First-principles data

According to r²SCAN+rVV10, Cd$_5$Te$_4$S (space group #82) has a density of 5.65 g/cm³, an energy above competing phases of 12 meV/atom and a cohesive energy of 2.52 eV/atom.

According to DFT (r2SCAN), Ac$_4$P$_3$Se (space group #65) has a density of 7.15 g/cm³, an energy above competing phases of -1 meV/atom, a cohesive energy of 5.27 eV/atom and a states at Fermi level of 0.24 per eV per atom.

At the r²SCAN+rVV10 level, Na2LiAlF6 (space group P21/c) shows a density of 3.16 g/cm³, an energy above competing phases of -5 meV/atom and a cohesive energy of 4.77 eV/atom.

At the DFT (r2SCAN) level, LiGaGe (space group #186) shows a density of 4.85 g/cm³, an energy above competing phases of 9 meV/atom, a cohesive energy of 3.08 eV/atom and a states at Fermi level of 0.01 per eV per atom. In the lab, it shows a density of 4.84 g/cm³ (hexagonal, from lattice constants).

According to r²SCAN+U, MgFeGaO$_4$ (space group #74) has a density of 4.78 g/cm³ and an energy above competing phases of 38 meV/atom.

At the DFT (r2SCAN) level, Ba$_3$InN (space group #38) shows a density of 5.01 g/cm³, an energy above competing phases of 62 meV/atom, a cohesive energy of 3.20 eV/atom and a states at Fermi level of 0.35 per eV per atom.

At the r²SCAN+rVV10 level, Cs$_2$Bi$_8$Se$_{13}$ (space group #11) shows a density of 6.87 g/cm³, an energy above competing phases of 2 meV/atom and a cohesive energy of 3.11 eV/atom.

At the r²SCAN+rVV10 level, Bi4As3Se (space group Pm) shows a density of 8.54 g/cm³, an energy above competing phases of 57 meV/atom, a cohesive energy of 2.81 eV/atom and a states at Fermi level of 0.36 per eV per atom.

At the DFT (r2SCAN) level, Mn3CoSi4 (space group R3) shows a density of 6.07 g/cm³, an energy above competing phases of 47 meV/atom, a cohesive energy of 4.46 eV/atom and a states at Fermi level of 0.37 per eV per atom.

According to DFT (r2SCAN), Ba$_3$Sc$_2$F$_{12}$ (space group #127) has a density of 4.83 g/cm³, an energy above competing phases of -47 meV/atom and a cohesive energy of 5.73 eV/atom.

According to DFT (r2SCAN), NaGdSe$_2$ (space group #166) has a density of 5.37 g/cm³, an energy above competing phases of -143 meV/atom and a cohesive energy of 4.50 eV/atom.

At the DFT (r2SCAN) level, Hf$_2$Pd$_3$Zn (space group #164) shows a density of 12.14 g/cm³, an energy above competing phases of 80 meV/atom, a cohesive energy of 5.07 eV/atom and a states at Fermi level of 0.57 per eV per atom.

At the DFT (r2SCAN) level, La3GaSe6 (space group Cmc21) shows a density of 5.37 g/cm³, an energy above competing phases of 2 meV/atom and a cohesive energy of 4.92 eV/atom.

At the DFT (r2SCAN) level, Y3AlO (space group Pm-3m) shows a density of 4.89 g/cm³, a cohesive energy of 5.24 eV/atom and a states at Fermi level of 0.574 per eV per atom.

According to r²SCAN+rVV10, CaGa (space group Cmcm) has a density of 3.59 g/cm³, an energy above competing phases of -4 meV/atom, a cohesive energy of 3.16 eV/atom and a states at Fermi level of 0.43 per eV per atom.

At the r²SCAN+U level, RaLaMn$_2$O$_6$ (space group #123) shows a density of 7.72 g/cm³, an energy above competing phases of 37 meV/atom and a states at Fermi level of 0.10 per eV per atom.